DFT results

Within r²SCAN+rVV10, one Cl2 molecule in TiSi2O6 with an amorphous structure (at one cell's bottleneck, in a ring of 1 Ti, 5 Si and 6 O atoms, centred 1.86 Å from the nearest atom of the undisturbed glass, closest contact Cl to O 2.69 Å) (remark: a learned potential made the glass; for the intact gas, which may also react with the glass) is found to have a distance covered in the barrier-crossing hop of 5.2 Å, a max net atomic shift over the hop (glass atoms only) of 0.9 Å, a single-jump Ea from the less stable side (coarser settings) of 0.54 eV and a ΔE‡ for that one hop from the deeper to the shallower site (coarser settings) of 2.00 eV.

Within r²SCAN+rVV10, one N2 molecule in B-doped silica glass with B/Si = 4/15 (simulated as Si30B8O72) (at one cell's bottleneck, in a ring of 6 Si, 2 B and 8 O atoms, centred 1.99 Å from the nearest atom of the undisturbed glass, closest contact N to O 2.64 Å) (remark: the glass is a bond-switching model) is found to have a distance covered in the barrier-crossing hop of 5.7 Å, a max net atomic shift over the hop (glass atoms only) of 0.2 Å, a single-jump Ea from the less stable side (coarser settings) of 0.75 eV and a ΔE‡ for that one hop from the deeper to the shallower site (coarser settings) of 0.96 eV.

One N2 molecule in GeO2 with an amorphous structure (at one cell's bottleneck, in a ring of 8 Ge and 8 O atoms, centred 2.1 Å from the nearest atom of the undisturbed glass, closest contact N to O 2.56 Å) was studied in r²SCAN+rVV10 (remark: a learned potential made the glass; the top is approximate, as no saddle converged), where its distance covered in the barrier-crossing hop equals 5.4 Å, its max net atomic shift over the hop (glass atoms only) equals 0.2 Å, its single-jump Ea from the less stable side (coarser settings) equals 0.84 eV and its ΔE‡ for that one hop from the deeper to the shallower site (coarser settings) equals 0.85 eV.

One triplet O2 molecule in GeS2 with an amorphous structure (at one supercell's bottleneck, with a closest O–S contact of 3.06 Å and its centre 2.51 Å from the nearest atom of the empty host) was studied in r²SCAN+rVV10 (remark: a learned potential made the glass; the search can miss sites where the gas takes an electron or reacts), where its distance covered in the barrier-crossing hop equals 6.2 Å, its max net atomic shift over the hop (glass atoms only) equals 0.3 Å, its single-jump Ea from the less stable side (coarser settings) equals 0.40 eV and its ΔE‡ for that one hop from the deeper to the shallower site (coarser settings) equals 0.47 eV.

One Kr atom in amorphous LaAlO3 (at one cell's bottleneck, in a ring of 2 Al, 2 La and 4 O atoms, centred 2.11 Å from the nearest atom of the undisturbed glass, closest contact Kr to O 2.54 Å) was studied in r²SCAN+rVV10 (remark: a learned potential made the glass; bonds of the glass change; a lower path may be missing), where its distance covered in the barrier-crossing hop equals 2.9 Å, its max net atomic shift over the hop (glass atoms only) equals 0.9 Å, its single-jump Ea from the less stable side (coarser settings) equals 0.34 eV and its ΔE‡ for that one hop from the deeper to the shallower site (coarser settings) equals 2.52 eV.